Calculated properties

According to r2SCAN+U, Pu₂O₅ in C2/c, monoclinic has a ΔEf of -3.01 eV atom⁻¹.